{"formula": "HgIn₂Te₃Se", "sg": "Cm", "xc": "PBEsol", "hole mass (harmonic mean over directions) [m_e]": 0.487, "shear modulus (Hill average) [GPa]": 14.32, "Young's modulus (Hill average) [GPa]": 36.97, "highest zone-centre vibration of the computed cell [cm⁻¹]": 188.9, "energy of mixing from HgIn2Se4 and HgIn2Te4 in the P-42m structure [meV/atom]": 6.069, "Poisson's ratio (Hill average)": 0.291}
{"formula": "RbLaO2", "sg": "R3m", "xc": "LDA", "remark": "doubtful", "hole mass (harmonic mean over directions) [m_e]": 2.736}
{"formula": "RbCdSb", "sg": "P6₃/mmc", "xc": "MGGAC", "hole mass (harmonic mean over directions) [m_e]": 0.159}
{"formula": "Ba₂SnO₄", "sg": "Fddd", "xc": "SCAN+rVV10", "remark": "doubtful", "hole mass (harmonic mean over directions) [m_e]": 1.917}
{"formula": "AgHfPO₅", "sg": "C2/c", "xc": "r2SCAN", "remark": "doubtful", "hole mass (harmonic mean over directions) [m_e]": 5.471}
{"formula": "PbVAsO6", "sg": "P312", "xc": "r2SCAN", "hole mass (harmonic mean over directions) [m_e]": 0.604}
{"formula": "Mg₂Cd₄SeSTe₄", "sg": "C2", "xc": "rev-vdW-DF2", "hole mass (harmonic mean over directions) [m_e]": 0.454}
{"formula": "InGa₂AlSb₄", "sg": "Cm", "xc": "LDA", "remark": "doubtful: the gap is so narrow that the bands may be inverted", "hole mass (harmonic mean over directions) [m_e]": 0.054}
{"formula": "Sr₂Si₂As₃P", "sg": "C2", "xc": "HLE16", "hole mass (harmonic mean over directions) [m_e]": 0.422}
{"formula": "Li2MgZnAs2", "sg": "P-4m2", "xc": "rev-vdW-DF2", "hole mass (harmonic mean over directions) [m_e]": 0.184}
{"formula": "Na₃Li₃H₄At₂", "sg": "C222", "xc": "AM05", "hole mass (harmonic mean over directions) [m_e]": 0.775}
{"formula": "AlGa₃Si₂O₁₀", "sg": "Pnn2", "xc": "PBEsol", "hole mass (harmonic mean over directions) [m_e]": 3.494, "shear modulus (Hill average) [GPa]": 71.77, "Young's modulus (Hill average) [GPa]": 184.1, "highest zone-centre vibration of the computed cell [cm⁻¹]": 1056, "energy of mixing from Al2SiO5 and Ga2SiO5 in the Pnnm structure [meV/atom]": 3.104, "Poisson's ratio (Hill average)": 0.283}
{"formula": "Ca₂WSe₅", "sg": "C2", "xc": "r2SCAN", "hole mass (harmonic mean over directions) [m_e]": 1.104}
{"formula": "Mg₈Sn₃Ge", "sg": "Pm3̄m", "xc": "mBJ", "hole mass (harmonic mean over directions) [m_e]": 0.194}
{"formula": "Al₂In₂SnO₈", "sg": "C2/m", "xc": "MS0", "remark": "doubtful", "hole mass (harmonic mean over directions) [m_e]": 4.007}
{"formula": "SrMoSe4", "sg": "I41/a", "xc": "LDA+U", "remark": "doubtful: the gap is so narrow that the bands may be inverted", "hole mass (harmonic mean over directions) [m_e]": 0.727}
{"formula": "BiSb₃STe₅", "sg": "R3m", "xc": "rVV10", "remark": "doubtful: the gap is so narrow that the bands may be inverted", "hole mass (harmonic mean over directions) [m_e]": 0.174}
{"formula": "K₂RbLaI₆", "sg": "R3", "xc": "PBEsol", "remark": "doubtful", "hole mass (harmonic mean over directions) [m_e]": 1.112}
{"formula": "Ga₅AlP₄As₂", "sg": "P3m1", "xc": "r2SCAN+D3(BJ)", "hole mass (harmonic mean over directions) [m_e]": 0.229}
{"formula": "HgZn₇S₇Se", "sg": "P3m1", "xc": "r2SCAN", "hole mass (harmonic mean over directions) [m_e]": 0.418}
{"formula": "Sc₄Se₄TeS", "sg": "C2/m", "xc": "r2SCAN+rVV10", "hole mass (harmonic mean over directions) [m_e]": 0.341}
{"formula": "CaGa2TiO6", "sg": "R3", "xc": "PBEsol", "remark": "doubtful", "hole mass (harmonic mean over directions) [m_e]": 2.962}
{"formula": "Hg₃Sb₂Cl₂", "sg": "P1̄", "xc": "r2SCAN+D3(BJ)", "remark": "doubtful: the gap is so narrow that the bands may be inverted", "hole mass (harmonic mean over directions) [m_e]": 0.175}
{"formula": "ZnCd₃STe₃", "sg": "P3m1", "xc": "r2SCAN", "hole mass (harmonic mean over directions) [m_e]": 0.237}
{"formula": "Pb₄SO₃", "sg": "Pm", "xc": "r2SCAN+rVV10", "hole mass (harmonic mean over directions) [m_e]": 2.605, "highest zone-centre vibration of the computed cell [cm⁻¹]": 456.2}
{"formula": "CsRb₃Te₂", "sg": "P4̄m2", "xc": "r2SCAN-L", "hole mass (harmonic mean over directions) [m_e]": 2.326}
{"formula": "CsCl₃", "sg": "R3̄m", "xc": "r2SCAN", "remark": "doubtful", "hole mass (harmonic mean over directions) [m_e]": 5.096}
{"formula": "Cs₂RbNa₃As₂", "sg": "R3̄m", "xc": "OFR2", "remark": "doubtful", "hole mass (harmonic mean over directions) [m_e]": 1.957}
{"formula": "Sr₂Sb₂O₂S₃", "sg": "C2/m", "xc": "TASK", "hole mass (harmonic mean over directions) [m_e]": 0.567}
{"formula": "LiCo2GaS4", "sg": "I-42m", "xc": "SCAN+rVV10", "remark": "doubtful", "hole mass (harmonic mean over directions) [m_e]": 2.558}
{"formula": "CaTiSnO5", "sg": "C2/c", "xc": "r2SCAN", "hole mass (harmonic mean over directions) [m_e]": 1.928, "highest zone-centre vibration of the computed cell [cm⁻¹]": 831.0}
{"formula": "YSc2InN4", "sg": "Cmmm", "xc": "r2SCAN", "remark": "doubtful: two programs disagree under PBEsol", "hole mass (harmonic mean over directions) [m_e]": 0.473}